First-principles data

With r2SCAN+SOC, we obtain for a (1 1 0)-oriented Zr₄Ru surface (space group #87) (11.0 Å thin film) (remark: doubtful: it includes the strain energy of another functional's geometry) a surface energy γ of 1.61 J/m^2.

With PET-OMAD-S (machine-learned potential), we obtain for the (100) surface of Ga3N2P (space group Imm2) (5.1 Å film) a surface energy γ of 1.22 J/m^2.

Calculations on a (0 1 0)-oriented Sr₂ZnGeN surface (space group #11) (3.8 Å thin film) with optB88-vdW (remark: doubtful: it includes the strain energy of another functional's geometry) yield a surface energy γ of 0.74 J/m^2.

With r2SCAN, we obtain for a (1 1 0)-oriented PdNi₂Zn₃ surface (space group #123) (5.9 Å thin film) a surface energy γ of 1.66 J/m^2.